We ran r²SCAN on Ca2HfRh4As3 (P-4m2) and found that its states at the Fermi level is 0.39 per eV per atom. We ran r²SCAN on the lanthanum nickel phosphide LaNiP₂ (I4̄m2) and found that its states at the Fermi level is 0.42 per eV per atom. We ran r²SCAN on Y6CuAu5 (Cmmm) and found that its states at the Fermi level is 0.57 per eV per atom. When V5Rh6Ge (Immm) is calculated with r²SCAN, the states at the Fermi level is 0.34 per eV per atom. We ran r²SCAN on the iron iridium phosphide FeIrP (F4̄3m) and found that its states at the Fermi level is 0.56 per eV per atom. When the potassium nickel protactinium telluride KNiPaTe₃ (P2₁/m) is calculated with r²SCAN+rVV10, the states at the Fermi level is 0.33 per eV per atom. When intermetallic MgIn₈Sn₂ (P4/mmm) is calculated with r²SCAN, the states at the Fermi level is 0.44 per eV per atom. We ran r²SCAN on intermetallic Eu₂RhIrSn₄ (Amm2) and found that its states at the Fermi level is 0.57 per eV per atom.